{"compound": "Ti7Co6", "space_group": "No. 166", "system": "neutral O in an interstitial position (O_i), 52 atoms per supercell", "method": "BEEF-vdW", "near-Fermi-level density of states (DOS, window half-width ≈ 0.4 eV) [states/eV per atom]": 1.110}
{"compound": "Sr2Au3CuGa4", "space_group": "C222", "system": "Sn substituting for Ga (site 1 of 3), 1 in 12", "method": "N12", "near-Fermi-level density of states (DOS, window half-width ≈ 0.4 eV) [states/eV per atom]": 0.438}
{"compound": "Zr10Ti2PdIn3", "space_group": "No. 25", "system": "closely spaced dopants", "method": "DFT (r2SCAN)", "near-Fermi-level density of states (DOS, window half-width ≈ 0.4 eV) [states/eV per atom]": 1.047, "pairwise interaction energy ΔE_int (positive = repulsive) [eV]": -0.072}
{"compound": "VCoGe", "space_group": "No. 62", "method": "BLYP", "near-Fermi-level density of states (DOS, window half-width ≈ 0.4 eV) [states/eV per atom]": 0.926}